hexagonal TaN (tantalum nitride) (P6$_{3}$/mmc); HSE06 hybrid DFT; density of states within about 0.4 eV of the Fermi level: 0.120 states/eV per atom
rhombohedral Zr$_{2}$InN (zirconium indium nitride) (R$\bar{3}$m); vdW-DF2; density of states within about 0.4 eV of the Fermi level: 0.432 states/eV per atom
Sc2GaS (P63/mmc); HSE06 hybrid DFT; density of states within about 0.4 eV of the Fermi level: 0.390 states/eV per atom
CaF2-type NiSi$_{2}$; HSE06 hybrid DFT; density of states within about 0.4 eV of the Fermi level: 0.236 states/eV per atom; shear modulus (Hill average): 52.99 GPa; Young's modulus (Hill average): 143.2 GPa; elastic constant C11: 195.5 GPa; elastic constant C12: 142.4 GPa; elastic constant C44: 83.86 GPa
orthorhombic Y$_{2}$Co$_{3}$RuSi$_{2}$Ge$_{2}$ (Pmm2), 1 + 1 superlattice; AM05; density of states within about 0.4 eV of the Fermi level: 0.637 states/eV per atom; spin polarisation near the Fermi level: 2.96 %
TiCo2Cu (P4/mmm); DFT-LDA; density of states within about 0.4 eV of the Fermi level: 0.885 states/eV per atom; spin polarisation near the Fermi level: -34.38 %; largest spin moment on one atom: 0.369 μB
tetragonal IrNi$_{4}$ intermetallic (I4/m); PBEsol+SOC; density of states within about 0.4 eV of the Fermi level: 1.632 states/eV per atom; largest spin moment on one atom: 0.246 μB; largest orbital moment on one atom, in size: 0.048 μB
body-centered cubic Ti; rSCAN; density of states within about 0.4 eV of the Fermi level: 2.181 states/eV per atom
orthorhombic HfIrSi (hafnium iridium silicide) (Pnma); DFT (PBEsol); density of states within about 0.4 eV of the Fermi level: 0.505 states/eV per atom
orthorhombic Y$_{2}$NiRh intermetallic (Pmma), 1 + 1 superlattice; vdW-DF3-opt2; density of states within about 0.4 eV of the Fermi level: 0.539 states/eV per atom
rhombohedral ZrMnZn$_{3}$Cu intermetallic (R3m); rMS-RPBEl; density of states within about 0.4 eV of the Fermi level: 0.563 states/eV per atom; spin polarisation near the Fermi level: -85.48 %; largest spin moment on one atom: 3.202 μB
orthorhombic Co$_{4}$ZrTiSi$_{4}$ (cobalt zirconium titanium silicide) (Pmmn), 2 + 2 superlattice; r2SCAN meta-GGA; density of states within about 0.4 eV of the Fermi level: 0.522 states/eV per atom
cubic Co$_{3}$Al intermetallic (Fm$\bar{3}$m); MS-PBEl; density of states within about 0.4 eV of the Fermi level: 0.838 states/eV per atom; spin polarisation near the Fermi level: -59.56 %; largest spin moment on one atom: 1.930 μB
ZrTaC2 (P-3m1), 3 + 3 superlattice; r2SCAN meta-GGA; density of states within about 0.4 eV of the Fermi level: 0.237 states/eV per atom; shear modulus (Hill average): 206.3 GPa; Young's modulus (Hill average): 497.2 GPa; Poisson's ratio (Hill average): 0.205; longitudinal speed of sound in a polycrystal: 7.372 km/s; transverse speed of sound in a polycrystal: 4.491 km/s
Ru2SiGe (R-3m), 4 + 4 superlattice; EV93; density of states within about 0.4 eV of the Fermi level: 0.209 states/eV per atom
Hf2Ru (P4/mmm); DFT (PBEsol); density of states within about 0.4 eV of the Fermi level: 0.723 states/eV per atom